PBEsol predicts that SrCd₂Sn₂ (space group No. 139) has an energy of formation of -0.3 eV/atom.
PET-MAD-S 1.6 (machine-learned potential) gives Mg4N2BrI (space group R-3m) an energy of formation of -1.0 eV/atom.
r2SCAN+rVV10 predicts that CsTlIn₂Cl₄ (space group No. 10) has an energy of formation of -1.3 eV/atom.
vdW-DF-C09 predicts that SnHfO₃ (space group No. 160) (remark: doubtful: it includes the strain energy of another functional's geometry) has an energy of formation of -2.8 eV/atom.
HSE06 gives La₃As₂S (space group No. 71) an energy of formation of -2.0 eV/atom.
OFR2 predicts that Mg₄Pt₃AuAlGa (space group No. 1) has an energy of formation of -0.7 eV/atom.
r2SCAN+SOC gives MgHg4SeTe4 (space group Imm2) an energy of formation of -0.4 eV/atom.
PBEsol gives ordered Co₂NiAl₀.₅In₂.₅ (space group No. 139) an energy of formation of -0.1 eV/atom.
SevenNet-l3i5 (machine-learned potential) gives ordered K₀.₅Na₀.₅LiSe (space group No. 99) an energy of formation of -1.2 eV/atom.
PBEsol predicts that CsRb₄AgO₂Te (space group No. 123) has an energy of formation of -1.0 eV/atom.
r2SCAN predicts that ordered Sn₀.₇₅Ge₀.₂₅Se₂ (space group No. 5) has an energy of formation of -0.4 eV/atom.
SG4 gives PbSn₃Se₄ (space group No. 65) an energy of formation of -0.5 eV/atom.
PET-OMAD-S (machine-learned potential) predicts that Ta3Cu (space group Cmmm) has an energy of formation of 0.1 eV/atom.
rVV10 gives PbZnSSe (space group No. 186) an energy of formation of -0.6 eV/atom.
HSE06 gives CsTlCaBrI3 (space group Imm2) an energy of formation of -1.6 eV/atom.
r2SCAN predicts that Li2SiS3 (space group Cmc21) has an energy of formation of -1.2 eV/atom.
PET-OMAD-S (machine-learned potential) predicts that Cs₂SnCl₂I₂ (space group No. 139) has an energy of formation of -1.5 eV/atom.
r2SCAN gives Ti₄CuGaC₂ (space group No. 187) an energy of formation of -0.7 eV/atom.
HSE06 gives ordered Ga₀.₇₅Al₀.₂₅P₀.₅As₀.₅ (space group No. 160) (remark: doubtful: it includes the strain energy of another functional's geometry) an energy of formation of -0.5 eV/atom.
HSE06 gives Ag2CdSiS3Se (space group Cm) an energy of formation of -0.5 eV/atom.
HSE06 gives TaNi2 (space group Fd-3m) an energy of formation of -0.1 eV/atom.
PBEsol gives YRh2B2 (space group Fddd) an energy of formation of -0.7 eV/atom.
LDA predicts that Sr₃SnSe₄ (space group No. 221) has an energy of formation of -1.7 eV/atom.
WC predicts that Na₂TiCrSe₄ (space group No. 10) (remark: doubtful: it includes the strain energy of another functional's geometry) has an energy of formation of -1.0 eV/atom.